First-principles data

Task: estimate the DFT (r2SCAN) result for a Ga vacancy with added 3 H near the interface of SiO2 on the polar faces of GaN (3.3 Å into the GaN from interface 1, the Ga face, (0001), of GaN against SiO2) (remark: one site in one model; not checked against measurements).
Answer: binding energy (positive if bound) relative to 3 separate atoms of interstitial H 4.8 Å into the GaN (Fermi level at mid-gap of GaN) 9.48 eV and binding energy (positive if bound) relative to 3 separate atoms of interstitial H 4.8 Å into the GaN (Fermi level at the CBM of GaN) 9.14 eV